At the r2SCAN+rVV10 level, triclinic CrLi4O5 in P-1 shows a calculated bandgap energy of 1.39 eV. At the r2SCAN level, tetragonal Ti4UN4 in I4/m shows a formation enthalpy of -1.69 eV atom⁻¹. According to HSE06, cubic ZnCd3Se4 in P-43m has a calculated Eg^dir of 1.63 eV, a calculated Eg (with SOC) of 1.49 eV, a calculated density of 5.43 g cm⁻³ and a decomposition energy (negative if stable) of 9 meV atom⁻¹. At the r2SCAN+rVV10 level, monoclinic Ta2AgTe4 in Pm shows a calculated density of 9.06 g cm⁻³, a decomposition energy (negative if stable) of 24 meV atom⁻¹, a cohesive energy per atom of 4.61 eV atom⁻¹ and an electronic density of states at the Fermi level N(EF) of 0.39 per eV per atom. According to r2SCAN, TaMo4Si3 in I4/mcm has an atomic volume of 14.6 A^3/atom. At the r2SCAN level, orthorhombic Y4SrO6 in Cmcm shows a formation enthalpy of -3.36 eV atom⁻¹. At the r2SCAN level, orthorhombic strontium lutetium oxide in Pnma shows a G of 78 GPa and a Young modulus of 196 GPa. According to r2SCAN+rVV10, PtTe2Cl6 in P-1 has a magnetization M of 0.00 μ_B/atom.